Calculated properties

At the PBEsol level, AlGa2PAs2 in Cm (under -1% of biaxial strain in the (001) plane (on the ordered crystal's own axes)) shows a theoretical largest energy gap near the Fermi level of 1.236 eV and a theoretical E_LUMO − E_HOMO of 1.236 eV.
At the HSE06@PBE level, neutral antisite indium on the gallium sublattice (In(Ga)) in Al2GaInO6 in R3 (40-atom cell) shows a theoretical largest energy gap near the Fermi level of 4.559 eV and a theoretical E_LUMO − E_HOMO of 4.559 eV.